With ωB97M-V//ωB97X-D3(BJ), we obtain for the dissociation of gaseous GaCl3(OH2) into GaCl3 and H2O (remark: not checked against measurements) a bond dissociation energy (BDE) at 0 K of 0.80 eV.
Calculations on gas-phase SeOCl fragmenting into SeCl and atomic oxygen with ωB97M-V//ωB97X-D3(BJ) (remark: not checked against measurements) yield a bond dissociation energy (BDE) at 0 K of 3.84 eV.
Calculations on the gas-phase dissociation GaMeCl2 → GaMeCl + Cl with r2SCAN-D4//ωB97X-D3(BJ) (remark: not checked against measurements) yield a bond dissociation energy (BDE) at 0 K of 4.34 eV.
Calculations on the gas-phase dissociation Si(vinyl)F3 → SiF3 + C2H3 with CCSD(T)//ωB97X-D3(BJ) (remark: not checked against measurements) yield a bond dissociation energy (BDE) at 0 K of 4.64 eV.
With PBE0-D3(BJ)//ωB97X-D3(BJ), we obtain for the gas-phase dissociation SiHMeCl → SiHCl + CH3 (remark: not checked against measurements) a bond dissociation energy (BDE) at 0 K of 2.61 eV.
Calculations on the gas-phase dissociation Si(O)Me → SiMe + O with B2GP-PLYP-D3(BJ)//ωB97X-D3(BJ) (remark: not checked against measurements) yield a bond dissociation energy (BDE) at 0 K of 6.12 eV.
With r2SCAN-D4//ωB97X-D3(BJ), we obtain for the gas-phase dissociation SnMe2(CF3) → SnMe(CF3) + CH3 (remark: not checked against measurements) a bond dissociation energy (BDE) at 0 K of 1.56 eV.
With PBE0-D3(BJ)//ωB97X-D3(BJ), we obtain for the gas-phase dissociation CH2SiMe3 → CH3Si(CH)(CH3)2 + H (parent molecule: trimethylsilylmethyl radical) (remark: not checked against measurements) a bond dissociation energy (BDE) at 0 K of 4.29 eV.
With B2GP-PLYP-D3(BJ)//ωB97X-D3(BJ), we obtain for gas-phase SiOFBr fragmenting into SiOBr and atomic fluorine (remark: not checked against measurements) a bond dissociation energy (BDE) at 0 K of 6.00 eV.
Calculations on the gas-phase dissociation Zr(NEtMe) → Zr + NEtMe with CCSD(T)//ωB97X-D3(BJ) (remark: not checked against measurements; a ground state's spin is unsure; an atom's spin-orbit lowering may be too small) yield a bond dissociation energy (BDE) at 0 K of 3.61 eV.
Calculations on the gas-phase dissociation IrCp(C2H4)2 → IrCp(C2H4) + C2H4 with PBE0-D3(BJ)//ωB97X-D3(BJ) (remark: not checked against measurements) yield a bond dissociation energy (BDE) at 0 K of 2.22 eV.
Calculations on the gas-phase dissociation Ru(CO)3(PMe3) → Ru(CO)3 + PMe3 with ωB97M-V//ωB97X-D3(BJ) (remark: not checked against measurements) yield a bond dissociation energy (BDE) at 0 K of 2.05 eV.
Calculations on the gas-phase dissociation YCl2(OMe) → YCl(OMe) + Cl with CCSD(T)//ωB97X-D3(BJ) (remark: not checked against measurements) yield a bond dissociation energy (BDE) at 0 K of 5.29 eV.
Calculations on the gas-phase dissociation BH2(OiPr) → BH2 + OiPr with r2SCAN-D4//ωB97X-D3(BJ) (remark: not checked against measurements) yield a bond dissociation energy (BDE) at 0 K of 5.76 eV.
Calculations on the gas-phase dissociation SnH2(NH2)2 → SnH(NH2)2 + H with CCSD(T)//ωB97X-D3(BJ) (remark: not checked against measurements) yield a bond dissociation energy (BDE) at 0 K of 3.09 eV.
Calculations on the gas-phase dissociation IrCp(CO)(PH3) → Ir(CO)(PH3) + Cp with B2GP-PLYP-D3(BJ)//ωB97X-D3(BJ) (remark: not checked against measurements) yield a bond dissociation energy (BDE) at 0 K of 4.18 eV.
With CCSD(T)//ωB97X-D3(BJ), we obtain for gas-phase SF4 fragmenting into SF3 and atomic fluorine (remark: not checked against measurements) a bond dissociation energy (BDE) at 0 K of 4.07 eV.
With CCSD(T)//ωB97X-D3(BJ), we obtain for the gas-phase dissociation MoI4 → MoI3 + I (remark: not checked against measurements) a bond dissociation energy (BDE) at 0 K of 2.24 eV.
Calculations on the gas-phase dissociation V(NH2)3 → V(NH2)2 + NH2 with B2GP-PLYP-D3(BJ)//ωB97X-D3(BJ) (remark: not checked against measurements) yield a bond dissociation energy (BDE) at 0 K of 3.41 eV.
Calculations on the gas-phase dissociation GeMe3(CH2tBu) → GeMe3 + CH2tBu with r2SCAN-D4//ωB97X-D3(BJ) (remark: not checked against measurements) yield a bond dissociation energy (BDE) at 0 K of 3.00 eV.
Calculations on the gas-phase dissociation SnCl3(NEt2) → SnCl2(NEt2) + Cl with PBE0-D3(BJ)//ωB97X-D3(BJ) (remark: not checked against measurements) yield a bond dissociation energy (BDE) at 0 K of 3.22 eV.
Calculations on the gas-phase dissociation Ta(NtBu)(NMe2)2 → Ta(NMe2)2 + NtBu with PBE0-D3(BJ)//ωB97X-D3(BJ) (remark: not checked against measurements) yield a bond dissociation energy (BDE) at 0 K of 5.90 eV.
Calculations on gas-phase ReOCl3 fragmenting into ReCl3 and atomic oxygen with PBE0-D3(BJ)//ωB97X-D3(BJ) (remark: not checked against measurements) yield a bond dissociation energy (BDE) at 0 K of 6.17 eV.
With r2SCAN-D4//ωB97X-D3(BJ), we obtain for the gas-phase dissociation Ru(EtCp)Et → Ru(EtCp) + C2H5 (remark: not checked against measurements) a bond dissociation energy (BDE) at 0 K of 3.11 eV.
Calculations on gas-phase WCl3Br2 fragmenting into WCl2Br2 and atomic chlorine with ωB97M-V//ωB97X-D3(BJ) (remark: not checked against measurements) yield a bond dissociation energy (BDE) at 0 K of 2.59 eV.
With PBE0-D3(BJ)//ωB97X-D3(BJ), we obtain for the dissociation of gaseous SiCl(NH3) into SiCl and NH3 (remark: not checked against measurements) a bond dissociation energy (BDE) at 0 K of 0.96 eV.
Calculations on the gas-phase dissociation In(SiMe3)Cl2 → InCl2 + SiMe3 with PBE0-D3(BJ)//ωB97X-D3(BJ) (remark: not checked against measurements) yield a bond dissociation energy (BDE) at 0 K of 2.76 eV.
Calculations on the gas-phase dissociation tfac → CH3C(O)CHCO + CF3 (parent molecule: the neutral radical of the trifluoroacetylacetonato ligand) with r2SCAN-D4//ωB97X-D3(BJ) (remark: not checked against measurements) yield a bond dissociation energy (BDE) at 0 K of 1.09 eV.
With PBE0-D3(BJ)//ωB97X-D3(BJ), we obtain for the gas-phase dissociation TaCl2Br → TaCl2 + Br (remark: not checked against measurements; a ground state's spin is unsure) a bond dissociation energy (BDE) at 0 K of 4.06 eV.
Calculations on gas-phase WHF3 fragmenting into WHF2 and atomic fluorine with B2GP-PLYP-D3(BJ)//ωB97X-D3(BJ) (remark: not checked against measurements; a ground state's spin is unsure) yield a bond dissociation energy (BDE) at 0 K of 5.59 eV.
With ωB97M-V//ωB97X-D3(BJ), we obtain for vapor-phase CF3CH=CF2 splitting into neutral CF3CHCF and F fragments (parent molecule: 1,1,3,3,3-pentafluoropropene) (remark: not checked against measurements) a bond dissociation energy (BDE) at 0 K of 5.55 eV.
With CCSD(T)//ωB97X-D3(BJ), we obtain for the unimolecular gas-phase decomposition of N(OH) to N + OH (remark: not checked against measurements) a bond dissociation energy (BDE) at 0 K of 2.92 eV.